- In2Au4AsBi in I4/mmm: PET-OMat-S (machine-learned potential) (remark: doubtful: it relaxed to a cell whose proportions differ from the given one's by over 8%) enthalpy of formation 0.0 eV/atom